Calculated properties

Formula  Space group  Method  Remark  Enthalpy of formation [eV atom⁻¹]
SnGePb6  Amm2  PBEsol  -  0.10
TiSiC2  P3m1, no. 156  PBEsol  -  -0.13
B2NAs  P-3m1, no. 164  r2SCAN  doubtful: it includes the strain energy of another functional's geometry  -0.02
strontium copper tungstate  Fm-3m, no. 225  PBEsol  -  -2.33